| Compound | System | Method | Remark | Result |
|---|---|---|---|---|
| F-Si(111) surface with each top Si atom singly terminated | etch step (*Si)2SiF2 + Br2(g) → (*Si)SiBrF2 + *SiBr (Br2 breaking the Si-Si back bond; once the site has reacted with 1 F2), 1.15 nm² cell | rev-vdW-DF2//r2SCAN+rVV10 | r2SCAN+rVV10 missed its lab check on barriers; a lower path may exist; an adsorbed atom starts beneath the surface; other bonds change too | E_a,rev 1.40 eV |
| α-cristobalite SiO2(101) with 4.9 single silanols per nm² | reaction La-O-H* + SiH(NMe2)3 → La-O-SiH(NMe2)2* + HNMe2 (next cycle's ligand exchange; following O-H* + LaCp3 → O-La(C5H5)2* + CpH and then O-La(C5H5)2* + H2O → O-La(C5H5)(OH)* + CpH and then O-La(C5H5)(OH)* + H2O → O-La(OH)2* + CpH; the grafted La is bonded to two O and two OH of the surface), 1.63 nm² cell | rev-vdW-DF2//r2SCAN+rVV10 | r2SCAN+rVV10 missed its lab check on barriers; a higher saddle may lie on the way; the by-product is still bonded; the reference surface relaxed to a lower form; the starting fragment isn't quite the equation's | reverse activation energy relative to the adsorbed products 0.63 eV; overall energy barrier including desorption (largest rise from any state to a subsequent one) 0.59 eV |